gas-phase dissociation Mo(NtBu)Me2⁻ → Mo(NtBu)Me⁻ + CH3 | ωB97M-V//ωB97X-D3(BJ) (remark: not checked against measurements; a ground state's spin is unsure) | dissociation energy at 0 K 2.53 eV
H⁺ elimination from GeH(GeH₃)⁺ in vacuum to yield Ge(GeH₃) | ωB97M-V//ωB97X-D3(BJ) (remark: not checked against measurements) | dissociation energy at 0 K 8.17 eV
the gas-phase dissociation MgBr(OH)⁻ → Mg(OH)⁻ + Br | ωB97M-V//ωB97X-D3(BJ) (remark: not checked against measurements) | dissociation energy at 0 K 3.61 eV
gas-phase dissociation Rh(EtCp)(cod)⁻ → Rh(cod) + EtCp⁻, cod: 1,5-cyclooctadiene | ωB97M-V//ωB97X-D3(BJ) (remark: not checked against measurements; the ion is at best metastable) | dissociation energy at 0 K 2.00 eV
gas-phase dissociation TiF4(PH3)⁺ (in loosely held pieces) → TiF3(PH3) + F⁺ | ωB97M-V//ωB97X-D3(BJ) (remark: not checked against measurements) | dissociation energy at 0 K 13.10 eV
gas-phase dissociation ZrCl(OMe)3⁺ → Zr(OMe)3 + Cl⁺ | ωB97M-V//ωB97X-D3(BJ) (remark: not checked against measurements) | dissociation energy at 0 K 8.73 eV
gas-phase dissociation Ge(OH)(hfac)⁺ → Ge(OH)⁺ + hfac, hfac: hexafluoroacetylacetonato | ωB97M-V//ωB97X-D3(BJ) (remark: not checked against measurements) | dissociation energy at 0 K 1.84 eV
gas-phase dissociation PH2(OSiMe3)⁻ → PH2 + OSiMe3⁻ | ωB97M-V//ωB97X-D3(BJ) (remark: not checked against measurements; the ion is at best metastable) | dissociation energy at 0 K 0.52 eV
gas-phase dissociation Se(NMe2)(OH)⁻ → Se(NMe2) + OH⁻ | ωB97M-V//ωB97X-D3(BJ) (remark: not checked against measurements) | dissociation energy at 0 K 1.08 eV
gas-phase dissociation SiMe3(dmae)⁺ → SiMe3⁺ + dmae, dmae: 2-dimethylaminoethoxo | ωB97M-V//ωB97X-D3(BJ) (remark: not checked against measurements) | dissociation energy at 0 K 3.78 eV
gas-phase dissociation Mo(NtBu)2Br2⁻ → Mo(NtBu)Br2⁻ + NtBu | ωB97M-V//ωB97X-D3(BJ) (remark: not checked against measurements; the double hybrid and the other functionals disagree; a ground state's spin is unsure) | dissociation energy at 0 K 4.43 eV
gas-phase dissociation ZrMe(OMe)⁺ → ZrMe⁺ + OCH3 | ωB97M-V//ωB97X-D3(BJ) (remark: not checked against measurements) | dissociation energy at 0 K 5.25 eV
gas-phase dissociation GaCl(NMe2)2⁻ → GaCl(NMe2) + NMe2⁻ | ωB97M-V//ωB97X-D3(BJ) (remark: not checked against measurements) | dissociation energy at 0 K 3.25 eV
the gas-phase dissociation Si(iPr)Cl2⁺ → SiCl2⁺ + iPr | ωB97M-V//ωB97X-D3(BJ) (remark: not checked against measurements) | dissociation energy at 0 K 4.26 eV
formation of the Ga(NCO)⁻ product ion from gas-phase Ga(NCO)₂⁻ by NCO loss | ωB97M-V//ωB97X-D3(BJ) (remark: not checked against measurements) | dissociation energy at 0 K 4.89 eV
the gas-phase dissociation GeMeF3⁺ → GeMeF2 + F⁺ | ωB97M-V//ωB97X-D3(BJ) (remark: not checked against measurements) | dissociation energy at 0 K 10.96 eV
gas-phase dissociation ZrCl2(OMe)⁻ → ZrCl(OMe) + Cl⁻ | ωB97M-V//ωB97X-D3(BJ) (remark: not checked against measurements; a ground state's spin is unsure) | dissociation energy at 0 K 2.78 eV
the gas-phase dissociation Ti(vinyl)(OMe)3⁻ → Ti(vinyl)(OMe)2⁻ + OCH3 | ωB97M-V//ωB97X-D3(BJ) (remark: not checked against measurements; a ground state's spin is unsure) | dissociation energy at 0 K 4.38 eV
the gas-phase dissociation TiEtCl⁻ (rearranged) → TiEt + Cl⁻ | ωB97M-V//ωB97X-D3(BJ) (remark: not checked against measurements; a ground state's spin is unsure) | dissociation energy at 0 K 2.15 eV
gas-phase dissociation HfF4(AsH3)⁺ (in loosely held pieces) → HfF3(AsH3) + F⁺ | ωB97M-V//ωB97X-D3(BJ) (remark: not checked against measurements) | dissociation energy at 0 K 14.83 eV
the gas-phase dissociation RuO3F2⁻ → RuO2F2⁻ + O | ωB97M-V//ωB97X-D3(BJ) (remark: not checked against measurements; unsure, as CCSD(T) disagrees; spin-contaminated) | dissociation energy at 0 K 2.99 eV
gas-phase dissociation TaCl4(OSiMe3)⁻ → TaCl4 + OSiMe3⁻ | ωB97M-V//ωB97X-D3(BJ) (remark: not checked against measurements) | dissociation energy at 0 K 4.22 eV
gas-phase dissociation MoCl4(NCMe)2⁺ → MoCl3(NCMe)2 + Cl⁺, NCMe: acetonitrile | ωB97M-V//ωB97X-D3(BJ) (remark: not checked against measurements) | dissociation energy at 0 K 8.24 eV
the gas-phase dissociation GeOBr⁻ → GeBr⁻ + O | ωB97M-V//ωB97X-D3(BJ) (remark: not checked against measurements) | dissociation energy at 0 K 6.23 eV